At the ωB97M-V//ωB97X-D3(BJ) level, the gas-phase dissociation SiH2(nPr)⁺ → SiH2⁺ + nPr (remark: not checked against measurements) shows an E_diss at 0 K of 4.76 eV.
At the LAK on r2SCAN geometries level, an H atom (neighbours Ga at 1.65 Å (which has 3 O), Zn at 1.82 Å (3 O), In at 2.22 Å (5 O); nearest O at 2.62 and 2.66 Å) at an O vacancy holding one H (charge -1; as H on metal; the missing O was bonded to 1 In, 1 Ga and 2 Zn; nearest metals Zn at 2.0 Å, Ga at 2.0 Å, In at 2.1 Å, Zn at 2.3 Å and Zn at 3.4 Å) in a-InGaZnO (In:Ga:Zn = 1:1:2) (remark: such values missed their lab check, which had only other elements; a learned potential made the glass; it may ionize in a larger cell; metals trap two of the electrons, and in HSE06 such forms are almost never as stable as charge +1) shows a C_Q (e²qQ/h) of ²H of 0.063 MHz and an EFG tensor asymmetry of 0.63.
At the HSE06 on r2SCAN geometries (VASP) level, Ga on Si's site at the quadruple Shockley stacking fault (4,4) on (0001) in SiC in P63mc (4H polytype, Zhdanov numbers counted towards the Si face, charge -1) (remark: not checked against measurements; uncertain by about 0.01 eV from the potential step across the fault) shows a segregation energy (on the site nearest the fault plane, negative if bound, from the bulk's hexagonal site, from the side of the polar fault on which the guest's energy is lower) of 0.129 eV.
According to r2SCAN+rVV10, a C atom (bonded to 3 H and N) of gaseous ethylmethylamine (HNEtMe) (isolated-molecule calculation) has a length of the shortest carbon–hydrogen bond of 1.09 Å, a length of the longest carbon–hydrogen bond of 1.10 Å and a C-N bond distance of 1.45 Å.
According to r²SCAN, the jump of one solute Pd atom into a neighboring Ru vacancy in Ru in P63/mmc (2.7 Å jump with fractional vector 1, 1, 0) (remark: not checked against measurements) has a migration energy E_m of 1.86 eV.
At the r2SCAN+rVV10 level, the removal of one surface atom as AgCl(g) on initially unpassivated silver (100) surface with chlorine adsorbed to an areal density of 18.1 atoms/nm² (surface unit cell of 1.33 nm²) (remark: not checked against measurements; a rebuilt layer, which a real surface needn't reach; an upper bound) shows a ΔE_rem (minimum over sites found, any ligands supplied by the surface) of 3.16 eV.
At the rev-vdW-DF2 level, atomic H adsorbed on Ir(111) precovered with 1.2 (EtCp) per nm² (1.61 nm² cell) shows a shortest interfacial H–Ir bond, adsorbate H to surface Ir of 1.89 Å.
At the optB88-vdW//rev-vdW-DF2 level, the reaction MoF6* → MoF5* + F* on Mo(110) (remark: the same calculation in rev-vdW-DF2 missed its lab check; an adsorbed state has a lower form, perhaps behind a barrier; the saddle is mainly another motion than the bond's breaking) shows an E_a from the adsorbed reactant of 0.61 eV.
At the ωB97X-D3(BJ) level, the gas-phase ligand exchange Al(CH3)3 + AlH3 → AlH(CH3)2 + AlH2(CH3) shows a reacting Al-C bond length in reactant 1 of 1.96 Å, a Mayer bond order of the first reactant's reacting aluminum–carbon bond of 1.05, an Al partial charge in the first reactant (Hirshfeld scheme) of 0.59 e, a length of the reacting Al–H bond in the second reactant of 1.59 Å, an Al–H Mayer bond order in the second reactant (reacting bond) of 0.95 and a Hirshfeld atomic charge q(Al) in the second reactant of 0.49 e.
At the optB88-vdW//r2SCAN+rVV10 level, the reaction Mo(NtBu)2(NMe2)2 → Mo(NtBu)(NMe2)2* + NtBu* (Mo(NtBu)2(NMe2)2 = bis(tert-butylimido)bis(dimethylamido)molybdenum) on bare Cu(111) (1.48 nm² cell) (remark: r2SCAN+rVV10 missed its lab check on barriers) shows a ΔE‡ (from the adsorbed state) of 1.15 eV and a TS energy relative to separated reactants of -0.28 eV.
At the ωB97X-D3(BJ) level, gaseous GeH2(tBu) (name: (tert-butyl)dihydridogermanium) shows a ZPE correction of 3.706 eV.
According to HSE06 on r2SCAN+rVV10 geometries, tetragonal HfO₂:Zr (P42/nmc, Zr at 75% of cations) (fully relaxed, single Zr₂₄Hf₈O₆₄ SQS) has a computed band gap (counting any defect levels) of 5.8 eV.
At the HSE06 level, ZrCu₂Zn in Fm3̄m (r2SCAN-relaxed structure) shows a ρλ at constant λ of 16.7 ×10⁻¹⁶ Ω m².
At the scalar-relativistic LDA level, an isolated Se⁰–Te⁰ atom pair (lowest-lying state found, measured from the free-atom dissociation limit) (remark: not checked against measurements) shows an E_int at R = 0.3 Å of 10432.2 eV, an E_int at R = 0.35 Å of 7085.3 eV, an E_int at R = 0.4 Å of 4976.4 eV, an E_int at R = 0.45 Å of 3501.6 eV, an E_int at R = 0.5 Å of 2538.5 eV and an E_int at R = 0.6 Å of 1440.0 eV.
According to RPBE//rev-vdW-DF2, the reaction SiO* → O* + Si* on Si-terminated Mo5Si3(110) has an E_a from the adsorbed reactant of 0.33 eV and a saddle-point energy with respect to the gaseous reactant of -1.33 eV.
According to LAK on r2SCAN geometries, an O atom (bonded to 3 In and 1 Ga; to 2 In and 1 Ga without the defect; 3.07 Å from the defect) at an O vacancy holding one H (charge +1; as H on metal; the missing O was bonded to 1 In and 2 Ga; nearest metals Ga at 1.8 Å, Ga at 2.2 Å, In at 2.5 Å, Ga at 2.8 Å and In at 3.6 Å) in non-crystalline In-Ga oxide of metal composition In:Ga = 1:1 (remark: such values missed their lab check; a learned potential made the glass) has a ¹⁷O NMR quadrupolar coupling parameter C_Q of 3.12 MHz.
According to harmonic transition-state theory on rev-vdW-DF2, dissociation of adsorbed SiH₃Cl into adsorbed SiH₃ and an adsorbed Cl atom on Si-terminated IrSi(011) (axes b < a < c) (remark: this method missed its lab check on barriers; no saddle, as the path falls straight to the products; further bonds break past the saddle) has a log10 of the forward rate constant in s⁻¹ at 200 °C of 12.1, a log10 of the forward rate constant in s⁻¹ at 300 °C of 12.0, a log10 of the forward rate constant in s⁻¹ at 400 °C of 11.9, a log10 of the reverse rate coefficient in s⁻¹ per surface site at 300 °C, for unit coverages of the reacting species of -1.1 and a log10 of the reaction probability per incident gas molecule at 300 °C of -0.2.
At the r2SCAN+rVV10 level, a free-standing (111) slab of nonpolar orthorhombic (Pbcn) HfO₂ with 5 cation layers (indices based on a 4.9 × 5.7 × 5.2 Å unit cell, -1.5% in-plane biaxial strain, no adsorbates) (remark: not checked against measurements; the film left that phase as it relaxed, and what it became depends on the search) shows a layer-averaged cation Bader charge (cation layer 1 from the surface, mean of top and bottom) of 2.61 e, a layer-averaged cation Bader charge (cation layer 2 from the surface, mean of top and bottom) of 2.65 e and a layer-averaged cation Bader charge (cation layer 3 from the surface, mean of top and bottom) of 2.64 e.
According to optB88-vdW//rev-vdW-DF2, the elementary step SiH₃F* + * → SiH₂F* + H* on NbSi₂(101̄2) with Si termination (remark: not checked against measurements) has an energy change of the surface reaction, each species adsorbed on its own of -0.41 eV.
At the scalar-relativistic LDA level, an isolated B⁰–Ti⁰ atom pair (lowest-lying state found, measured from the free-atom dissociation limit) (remark: not checked against measurements) shows an E_int at R = 0.35 Å of 719.3 eV, an E_int at R = 0.4 Å of 514.5 eV, an E_int at R = 0.45 Å of 380.7 eV, an E_int at R = 0.5 Å of 288.5 eV, an E_int at R = 0.6 Å of 168.7 eV and an E_int at R = 0.7 Å of 96.11 eV.
According to HISS, N occupying the oxygen site in amorphous 5:1:3 In-Ga-Zn oxide (remark: a learned potential made the glass; not checked against measurements, and a related check on crystals missed) has a std. dev. of the charge-state transition level ε(+1/-1) over sites of 0.32 eV and an RMS deviation of E(+1/-1) − E_V from its site average of 0.28 eV.
At the harmonic transition-state theory on RPBE//rev-vdW-DF2 level, the elementary step CH₃CH₂CH₂CH₃* → CH₃CH₂CH₂CH₂* + H* on the Al-terminated (110) surface of γ-TiAl (remark: a lower minimum than the products' lies just after the saddle) shows a log10 of the reverse rate coefficient in s⁻¹ per surface site at 300 °C, for unit coverages of the reacting species of 1.6.
According to PBEsol on HSE06 geometries, a complex of the H interstitial and a B vacancy defect in h-BN in P6₃/mmc (at the measured lattice, charge 0, spin 1, about C2v symmetry) has a spin population summed over all B atoms of 0.08 electrons, a spin population summed over all H atoms of 0.09 electrons and a spin population summed over all N atoms of 1.83 electrons.
According to HSE06 on r2SCAN geometries, an O atom (bonded to 1 In, 1 Ga and 2 Zn; 2.93 Å from the defect) at interstitial H (charge -1; as H on metal; nearest metals Zn at 1.7 Å, In at 1.8 Å, In at 2.8 Å, Ga at 3.3 Å and Zn at 3.5 Å) in a-InGaZnO₄ cooled at a rate of 3 × 10¹² K/s (remark: such values missed their lab check; a learned potential made the glass; usually not the lowest form at this charge) has a ¹⁷O NMR quadrupolar coupling parameter C_Q of -2.60 MHz.
At the PBEsol ΔSCF on r2SCAN+rVV10 geometries level, an Al atom (in AlCl; bonded to Cl, and to 3 O of the surface) of the adsorbed product of the step O-H* + O-AlMeCl* → (O)2AlCl* + CH4 (earlier: AlMe2Cl monomer binds at O-H and loses Me as CH4) on amorphous SiO₂ surface with OH at an areal density of 4.1 nm⁻² (adsorbed at an areal density of 0.69/nm²) (remark: its lab check passed, but had no case like this; one small patch, and a learned potential made the glass; the surface is metastable, as it has a lower form; its calibration, in a metal, may not carry over; the product may have lower forms) shows an Al 2p3/2 binding energy (referenced to the vacuum level of the adsorbate-free surface, calibrated to one measured line) of 80.71 eV.
At the r2SCAN+rVV10 level, a freestanding (211)-oriented antipolar Pbca Hf₀.₅Zr₀.₅O₂ thin film with a thickness of 5 cation layers (4 H₂O adsorbed on each side of the slab per 90 Å² cell, Hf and Zr on alternating planes, indexed to a 10.0 × 5.2 × 5.1 Å bulk cell) (remark: not checked against measurements; sensitive to the arrangement of H) shows a mean cation Bader charge Q_B in cation layer 1 from the higher-vacuum-level side of 2.67 e, a mean cation Bader charge Q_B in cation layer 2 from the higher-vacuum-level side of 2.67 e, a mean cation Bader charge Q_B in cation layer 3 from the higher-vacuum-level side of 2.67 e, a mean cation Bader charge Q_B in cation layer 4 from the higher-vacuum-level side of 2.67 e and a mean cation Bader charge Q_B in cation layer 5 from the higher-vacuum-level side of 2.67 e.
According to LDA, a superlattice built from repeated rutile TiO₂/ZrO₂ (001) bilayers (7 and 1 cation planes in turn, stress-free, space group Pmna, the ideal rutile cell's axes a ≤ b) (remark: not checked against measurements; one mode may be slightly unstable) has a lattice parameter along the a axis of 4.588 Å, a unit-cell edge length b of 4.588 Å, a c of 2.961 Å, a V per formula unit of 31.16 Å3 and a largest deviation of α, β or γ from 90° of 0.5 degrees.
At the TASK level, In-site Sn with added H close to the a-HfO₂/a-In₂O₃ interface (at a depth of 3.0 Å in amorphous In₂O₃ from interface 1) (remark: one site in one model; one charge is only metastable; the glass itself may hold the carrier; the same calculation in HSE06 missed its lab check) shows a (+3/+2) charge transition level above the a-In₂O₃ VBM of -0.41 eV.
According to LAK + Landauer transport, the bcc Mo(110) / 14.2 O atoms per nm² / bcc W(110) junction (bottom-up, ≤ 0.3% lattice strain, aligned close-packed directions) (remark: the same calculation in r2SCAN missed its lab check on sharp joins of pure metals; an idealized interface) has an AR of 5.29 fΩ m², a mean electron reflectivity seen from the lower Mo of 86.1 %, an electron reflection coefficient R (mean), top W side incidence of 77.9 % and a ballistic Landauer conductance per unit area of 0.1550 ×10¹⁵ S/m².
According to rev-vdW-DF2, SiI2 adsorbed on Si/Ti-terminated Ti5Si3(0001) (remark: the program warned about an electronic state; some starts fell apart, so it may be short-lived) has a shortest interfacial I–Ti bond, adsorbate I to surface Ti of 2.85 Å, a shortest interfacial Si–Ti bond, adsorbate Si to surface Ti of 2.42 Å and an I–Si bond distance in the adsorbate of 2.63 Å.
According to B3LYP-D4/C-PCM with no outer waters, [Ni(CH₄N₂S)(H₂O)₅]²⁺ in aqueous solution (octahedral, triplet, ligand bound by 1 S; ligand, in any protonation state: thiourea) has a highest harmonic vibrational frequency of 3827 cm-1.
At the DD-PBE0 on HSE06 geometries level, a complex of a N substitutional on O and a C substitutional on O in alpha-Al₂O₃ (Q = +1, S = 1, ~C1) (remark: such values missed their lab check; the ground state is unsure; not corrected for spin contamination; values under 150 MHz may be the supercell's) shows a spin-spin contribution to the zero-field splitting D of 14247 MHz and a magnitude of the zero-field splitting parameter E (spin-spin contribution only) of 82 MHz.